{"compound": "YSc2AlN4", "space_group": "P4mm", "method": "PBE", "effective mass of electrons [m₀]": 0.23}
{"compound": "HfMoSi", "space_group": "Pnma", "method": "PBE", "lattice constant a [Å]": 6.958, "cell length b [Å]": 3.504, "c-axis length [Å]": 8.205, "volumetric mass density [g/cc]": 10.04, "mean NN distance [Å]": 2.591}